Simulation summary

Within r2SCAN, ScHfRuRh in F-43m is found to have a V/N of 17 Å³/atom.

Sr6Zn2Bi in Immm, #71 was studied in r2SCAN, where its spin polarization of the density of states at the Fermi level equals -2 %.